Computed values

Pb2MgS3 (space group I4/mmm) / r²SCAN / formation energy: -0.95 eV per atom
Hf2Ir2Co2InPb (space group P-4m2) / r²SCAN / formation energy: -0.42 eV per atom
MnCo4Ni (space group P2/m) / N12 (remark: doubtful: it includes the strain energy of another functional's geometry) / formation energy: 0.07 eV per atom
CaPt3B (space group P4mm) / r²SCAN / formation energy: -0.78 eV per atom
Fe2Pd9Cu (space group P4/mmm) / PET-OMat-S (machine-learned potential) / formation energy: -0.10 eV per atom
Hf2Sn3S10 (space group P-3m1) / r2SCAN+D3(BJ) / formation energy: -1.11 eV per atom
MnFe2PdCo2 (space group P4mm) / r2SCAN+rVV10 (remark: doubtful: it relaxed to a cell whose proportions differ from the given one's by over 8%) / formation energy: -0.23 eV per atom
WPt2Co (space group Cmcm) / AM05 (remark: doubtful: it includes the strain energy of another functional's geometry) / formation energy: -0.20 eV per atom
CoTe5 (space group Cmmm) / PET-OMat-S (machine-learned potential) / formation energy: 0.02 eV per atom
PbSn2ZnSe4 (space group P2/m) / GGA-PBEsol / formation energy: -0.40 eV per atom
Pb3Te4 (space group R-3m) / rev-vdW-DF2 / formation energy: -0.22 eV per atom
TaAu2Cu (space group P4/mmm) / PET-OMat-S (machine-learned potential) / formation energy: -0.07 eV per atom
Ge2Si2C (space group Imm2) / HSE (remark: doubtful: it includes the strain energy of another functional's geometry) / formation energy: 0.41 eV per atom
Ta7Co (space group Pm-3) / SevenNet-0 (machine-learned potential) / formation energy: 0.01 eV per atom
La4Sn2O (space group I4/mmm) / HSE (remark: doubtful: it includes the strain energy of another functional's geometry) / formation energy: -1.46 eV per atom
Mg3ZnSeS2Te (space group Fmm2) / MS-PBEl (remark: doubtful: it includes the strain energy of another functional's geometry) / formation energy: -1.12 eV per atom
Mg2Zn3STe4 (space group R3m) / LDA (remark: doubtful: it includes the strain energy of another functional's geometry) / formation energy: -0.50 eV per atom
ScNi2TaO6 (space group R3) / GGA-PBEsol / formation energy: -2.18 eV per atom
Sc2MnIr2NiAl2 (space group P-4m2) / BLYP (remark: doubtful: it includes the strain energy of another functional's geometry) / formation energy: -0.76 eV per atom
C6H4Br2O2S (space group Pc) / r2SCAN+D3(BJ) / formation energy: -0.19 eV per atom
CrMoO3 (space group R-3c) / r²SCAN / formation energy: -1.79 eV per atom
Ni3In2 (space group P-3m1) / MACE-MPA-0 (machine-learned potential) / formation energy: -0.01 eV per atom
SrAu4Bi4 (space group I4/m) / PBEsol+D3(BJ) (remark: doubtful: it includes the strain energy of another functional's geometry) / formation energy: -0.24 eV per atom
Hf2InTe4 (space group P2/m) / HSE / formation energy: -0.81 eV per atom
Fe4Ni2InGa (space group P-4m2) / GGA-PBEsol / formation energy: -0.05 eV per atom
BaFePtO6 (space group P-31c), ferromagnetic / GGA-PBEsol / formation energy: -1.39 eV per atom
RuCo2NiSi2 (space group P3m1) / GGA-PBEsol / formation energy: -0.46 eV per atom
MnFeCo4Ga2 (space group R-3m), R-3m order with 50% unlike pairs / GGA-PBEsol / formation energy: -0.20 eV per atom
Ta2Mn4FeIr (space group Pm) / MACE-MPA-0 (machine-learned potential) (remark: not the ground state) / formation energy: -0.11 eV per atom
AgMnSi (space group P4/nmm) / GGA-PBEsol / formation energy: -0.04 eV per atom
AgIn4 (space group R-3m) / GGA-PBEsol / formation energy: 0.02 eV per atom
Ta2Co3Cu (space group R-3m) / RPA@r2SCAN / formation energy: -0.05 eV per atom